single Co atom on freestanding 1T-HfS2 monolayer with one S vacancy in the top S layer, binding site reached from above the sheet
functional: r2SCAN+rVV10
remark: the spin state depends on the k-mesh
Hirshfeld spin moment of Co: 1.98 Bohr magnetons
net spin magnetization: 1 Bohr magnetons

single Co adatom on freestanding graphene with one C vacancy, lattice expanded 6% in both in-plane directions, at the saddle point for penetration through the sheet
functional: r2SCAN+rVV10
remark: the spin state depends on the k-mesh
Hirshfeld spin moment of Co: 0.06 Bohr magnetons
net spin magnetization: 0.01 Bohr magnetons